{"formula": "C5PbSi4", "sg": "R3m, No. 160", "xc": "DFT-PBE", "remark": "without LO-TO splitting", "maximum zone-center phonon frequency (no LO-TO splitting) [1/cm]": 899}
{"formula": "ordered Zr0.5Ti0.5Si0.5Ge0.5", "sg": "Pmm2, No. 25", "xc": "PET-MAD-S 1.6 (machine-learned potential)", "minimum optical phonon frequency ω_min at the Γ point (imaginary modes negative) [1/cm]": 64.64}
{"formula": "cubic O3W", "xc": "GW (G0W0 from PBE)", "calculated lowest direct bandgap [eV]": 2.137, "experimental value": "O3W (P21/c): smallest direct gap = 3.5 eV (direct optical gap, photoelectrochemical)"}
{"formula": "CaGaO6SrTa", "sg": "I-4, No. 82", "case": "under biaxial strain of +1.2% in the (001) plane", "xc": "DFT-r2SCAN", "calculated bandgap energy [eV]": 4.67}
{"formula": "BrFTl2", "sg": "P4/mmm, No. 123", "xc": "SevenNet-0 (machine-learned potential)", "second-order elastic constant C44 [GPa]": 3.18}
{"formula": "MgCd3Te4", "sg": "Amm2", "xc": "DFT-PBE", "remark": "doubtful", "average high-frequency dielectric constant": 7.907, "direction-averaged n(0)": 2.812}
{"formula": "Br2Mn", "case": "ultrathin sheet, isotropic in-plane strain of +1%", "xc": "DFT-PBEsol", "remark": "without LO-TO splitting", "maximum zone-center phonon frequency (no LO-TO splitting) [1/cm]": 234}
{"formula": "In3GaPSb3", "sg": "Pmm2", "xc": "DFT-PBE", "lattice parameter a [Å]": 4.480, "b lattice parameter [Å]": 4.499, "cell parameter along the c axis [Å]": 12.76, "theoretical density [g/cm3]": 5.231, "average nearest-neighbour interatomic distance [Å]": 2.722}
{"formula": "ordered PbZr0.5Ti0.5O3", "sg": "P4/mmm, No. 123", "xc": "DFT-PBE", "V/N [A^3/atom]": 13.6}
{"formula": "Al2As5Ga4P", "sg": "Cm, No. 8", "xc": "PBE0@PBE", "calculated lowest direct bandgap [eV]": 2.430}
{"formula": "tetragonal HfO2", "case": "+4.5% equibiaxial strain in (001), other strain components zero", "xc": "rev-vdW-DF2", "remark": "doubtful", "reciprocal of the direction-averaged inverse hole effective mass [m_e]": 1.315}
{"formula": "Li2O6TeZr", "sg": "R3, No. 146", "case": "under biaxial strain of -0.8% in the (0001) plane", "xc": "r2SCAN+D3(BJ)-ATM+SOC", "electron band mass [m_e]": 0.79}
{"formula": "C3Ge2Si3", "sg": "Cmm2, No. 35", "xc": "DFT-PBE", "maximum distance from C to its first-shell neighbors [Å]": 2.083}
{"formula": "Cs2MnNiI6", "sg": "P-3m1", "case": "-2.4% uniaxial strain along [1-100]", "xc": "DFT-PBE", "remark": "doubtful", "electron band mass [m_e]": 1.52}
{"formula": "BiO6Sn2Ta", "sg": "Fm-3m, No. 225", "xc": "DFT-PBEsol", "theoretical density [g/cm3]": 7.879, "average nearest-neighbour interatomic distance [Å]": 2.207, "lattice parameter a [Å]": 8.480, "average of the 6 shortest interatomic distances from the Bi site [Å]": 2.270}
{"formula": "hcp Zn", "xc": "DFT-r2SCAN", "remark": "without LO-TO splitting", "maximum zone-center phonon frequency (no LO-TO splitting) [1/cm]": 153, "experimental value": "highest zone-centre phonon = 4.57 THz (hcp, 80 K, Γ3+ mode)"}